Calculated properties

[PET-OMat-S (machine-learned potential)] Hf1 N6 Ti4 V1 in P3m1: formation energy = -1.6 eV/atom
[DFT-PBEsol] Al1 La3 O1 in P4/mmm: formation energy = -1.3 eV/atom
[DFT (r2SCAN)] ordered Ga0.75Al0.25 in Pm-3m: formation energy = 0.1 eV/atom
[optB86b-vdW] Pb5SSe4 in R3m (remark: doubtful: it includes the strain energy of another functional's geometry): formation energy = -0.3 eV/atom
[hybrid DFT (HSE06)] N3 Nb5 V1 in Cm: formation energy = -1.0 eV/atom
[PET-MAD-S 1.6 (machine-learned potential)] Ge1 Na2 Pb1 Se2 Te2 in Fmm2 (remark: doubtful: it relaxed to a cell whose proportions differ from the given one's by over 8%): formation energy = -0.7 eV/atom
[WC] Ge1 Pd1 Te1 in Pmn21: formation energy = -0.3 eV/atom
[SevenNet-l3i5 (machine-learned potential)] TiVW in I4mm: formation energy = -0.1 eV/atom
[DFT (LDA)] B2 N1 P1 in I-42d: formation energy = -0.6 eV/atom
[SevenNet-0 (machine-learned potential)] As1 Ca1 Cd1 H1 in P63mc: formation energy = -0.6 eV/atom
[DFT (LDA)] Al3 As4 B2 Sb1 in R3m (remark: doubtful: it includes the strain energy of another functional's geometry): formation energy = 0.1 eV/atom
[hybrid DFT (HSE06)] Cs1 Cu3 S2 in C2/m: formation energy = -0.6 eV/atom
[SCAN+rVV10] Ir1 N2 Pt1 Sr2 in Pmmm: formation energy = -0.8 eV/atom
[hybrid DFT (HSE06)] Sc3Ni2Ga in P4/mmm: formation energy = -0.6 eV/atom
[PET-MAD-S 1.6+D3(BJ) (machine-learned potential)] Ag1 F6 Na1 Pt1 in P312: formation energy = -1.8 eV/atom
[MS2] rock-salt GaP: formation energy = 0.0 eV/atom [measured: GaP (sphalerite, F-43m): formation enthalpy -24.4 kcal/mol (298 K, dissociation pressure)]
[r2SCAN+SOC] Au3SnBi2 in I4/mmm: formation energy = 0.0 eV/atom
[LAK] Al1 Ga1 Mg1 Se3 Te1 in P1: formation energy = -0.9 eV/atom
[hybrid DFT (HSE06)] Ta3C2S in P63/mmc (remark: doubtful: it includes the strain energy of another functional's geometry): formation energy = -0.8 eV/atom
[SevenNet-0 (machine-learned potential)] Ca1 La2 Li3 in P4/mmm: formation energy = 0.1 eV/atom
[vdW-DF-cx] O3 Sb1 Sc1 in R3m: formation energy = -2.5 eV/atom
[DFT-PBEsol] Ge1 La1 N1 O2 in Imma: formation energy = -1.9 eV/atom
[PET-OMAD-S (machine-learned potential)] HfTaC2 in P4/mmm: formation energy = -0.9 eV/atom
[HSE06+D3(BJ)] Bi1 Br6 Rh1 in C2: formation energy = -0.9 eV/atom